Task: estimate the r²SCAN result for Tl5Cu14Se10 in C2/m, monoclinic.
Answer: absorption cross section per unit volume of a small sphere in water from 400 to 700 nm 10 μm²/μm³ and absorption cross section per unit volume of a small sphere in water from 700 to 1350 nm 2.7 μm²/μm³